{"compound": "CrMoZr", "space_group": "Imma", "method": "r²SCAN", "shear elastic modulus [GPa]": 55.2, "Young modulus [GPa]": 147, "Poisson ratio (ν)": 0.33, "crystal density [g/cm^3]": 7.71, "B [GPa]": 146, "universal elastic anisotropy index": 0.16}
{"compound": "Br₈Ga₂Ge", "space_group": "C2/m", "method": "r2SCAN+rVV10", "number of electrons in occupied 4p states per Br atom": 5.3, "band center ε_4p − E_VBM of occupied Br states [eV]": -2.00}
{"compound": "RhSbTe", "space_group": "Pca2₁", "system": "recoil-free γ-ray resonance absorption by antimony-121", "method": "r²SCAN", "chemical isomer shift of antimony with respect to InSb [mm/s]": -0.39, "Sb quadrupole coupling constant [mm/s]": -13.15, "Sb-site Vzz [×10²¹ V/m²]": 30.0, "EFG asymmetry parameter η at the Sb site": 0.02}
{"compound": "Mn6O5F7", "space_group": "P1", "method": "r2SCAN+U", "effective hole mass 6° away from the [110] direction [m_0]": 1.4, "effective hole mass 5° away from the [1−10] direction [m_0]": 7.1}
{"compound": "InPd₂SbTi₂", "space_group": "I-42d", "method": "r²SCAN", "bulk elastic modulus [GPa]": 128}
{"compound": "CsPSe₃Te", "space_group": "C2/m", "method": "r2SCAN+rVV10", "avg. Bader charge (Cs) [e]": 0.80, "avg. Bader charge (P) [e]": 0.42, "avg. Bader charge (Te) [e]": 0.16, "avg. Bader charge (Se) [e]": -0.46}
{"compound": "O₂V", "space_group": "Pbca", "method": "r2SCAN+U", "V-site Vzz [×10²¹ V/m²]": 3.09, "EFG asymmetry parameter η at the V site": 0.32, "magnitude of e²qQ/h at the V site [MHz]": 3.89, "position of the highest-frequency peak in the vanadium NQR spectrum [MHz]": 0.825}
{"compound": "BiGe₅Te₄", "space_group": "I4/mmm", "method": "r2SCAN+rVV10", "ε′(633 nm)": -38, "imaginary part of the dielectric constant at a wavelength of 633 nm": 32}
{"compound": "Cl₆RbTeTl", "space_group": "P-31c", "method": "r2SCAN+rVV10", "heat of formation [eV per atom]": -1.22}
{"compound": "Rb2Cr2O(AsO4)2", "space_group": "Pnma", "method": "r2SCAN+U", "electron band mass [m_0]": 2.40}
{"compound": "Ni6ZnB3", "space_group": "Cmc21", "method": "r²SCAN", "CIELAB lightness L*": 77, "color coordinate a*": 1, "CIELAB b* (+ yellow, − blue)": 10, "C* (CIELAB color)": 10}
{"compound": "AlCl₅NP", "space_group": "P-1", "method": "r2SCAN+rVV10", "E_above_hull [meV per atom]": 57, "cohesive energy per atom [eV per atom]": 3.59, "crystal density [g/cm^3]": 2.00, "measured": "AlCl5NP (phase not stated): density = 1.91 g/cm³ (single crystal, triclinic, X-ray density)"}
{"compound": "SrMgZnSn2", "space_group": "P4/nmm", "method": "r²SCAN", "450 nm reflectance [%]": 55, "550 nm reflectance [%]": 53, "633 nm reflectance [%]": 45, "650 nm reflectance [%]": 45}
{"compound": "AlNb₅P₂", "space_group": "I4/mcm", "method": "r²SCAN", "shear elastic modulus [GPa]": 116, "Young modulus [GPa]": 288, "Poisson ratio (ν)": 0.25, "crystal density [g/cm^3]": 7.14, "B [GPa]": 191, "universal elastic anisotropy index": 0.01}
{"compound": "MnInCl2F", "space_group": "P4/mmm", "method": "r2SCAN+U", "conduction-band density-of-states effective mass [m_0]": 0.30, "conduction band effective density of states Nc at room temperature [cm^-3]": 4.2e+18, "gap to the next-higher conduction band in the same spin channel [eV]": 1.20, "hole effective mass mh* [m_0]": 0.50, "density-of-states mass md* for holes [m_0]": 0.49, "valence band effective density of states Nv at room temperature [cm^-3]": 8.6e+18}
{"compound": "AgCaGe₂", "space_group": "P2₁/m", "method": "r²SCAN", "Ca-site Vzz [×10²¹ V/m²]": 0.43, "EFG asymmetry parameter η at the Ca site": 0.02, "magnitude of e²qQ/h at the Ca site [MHz]": 0.421, "position of the highest-frequency peak in the calcium NQR spectrum [MHz]": 0.090, "Ag-site Vzz [×10²¹ V/m²]": -1.82, "EFG asymmetry parameter η at the Ag site": 0.73}
{"compound": "BiMg2GaO6", "space_group": "R3", "method": "r²SCAN", "E_above_hull [meV per atom]": 36, "cohesive energy per atom [eV per atom]": 4.59, "crystal density [g/cm^3]": 6.43, "E_form (SOC) [eV per atom]": -1.984}
{"compound": "BHf₂N", "space_group": "Cmcm", "method": "r²SCAN", "450 nm reflectance [%]": 41, "550 nm reflectance [%]": 48, "633 nm reflectance [%]": 58, "650 nm reflectance [%]": 59}
{"compound": "CrGa₂MoO₆", "space_group": "C2/c", "method": "r2SCAN+U", "number of electrons in occupied 4s states per Ga atom": 0.5, "band center ε_4s − E_VBM of occupied Ga states [eV]": -7.05, "number of electrons in occupied 4p states per Ga atom": 0.7, "band center ε_4p − E_VBM of occupied Ga states [eV]": -4.99, "number of electrons in occupied 3d states per Cr atom": 4.1, "band center ε_3d − E_VBM of occupied Cr states [eV]": -2.82}
{"compound": "Br₂Fr₄O", "space_group": "I4/mmm", "method": "r2SCAN+rVV10", "avg. Bader charge (Fr) [e]": 0.80, "avg. Bader charge (O) [e]": -1.50, "avg. Bader charge (Br) [e]": -0.86}
{"compound": "CaAuIn", "space_group": "P-6m2", "method": "r²SCAN", "avg. Bader charge (Ca) [e]": 1.41, "avg. Bader charge (Au) [e]": -1.23, "avg. Bader charge (In) [e]": -0.18}
{"compound": "Cl₆H₈N₂Re", "space_group": "Fm-3m", "method": "r2SCAN+rVV10", "⟨V_Bader⟩(N) [Å^3]": 14.7, "⟨V_Bader⟩(H) [Å^3]": 2.8, "⟨V_Bader⟩(Re) [Å^3]": 13.2, "⟨V_Bader⟩(Cl) [Å^3]": 28.0}
{"compound": "Br₂Hg₂S₂Sn", "space_group": "P2₁/c", "method": "r2SCAN+rVV10", "volume [Å³/atom]": 27.8}
{"compound": "AgCuPu2O8", "space_group": "P-1", "method": "r²SCAN", "magnitude of the spin contribution to the silver magnetic moment in the presence of SOC [μB]": 0.32, "magnitude of the spin contribution to the copper magnetic moment in the presence of SOC [μB]": 0.60, "magnitude of the spin contribution to the plutonium magnetic moment in the presence of SOC [μB]": 1.68}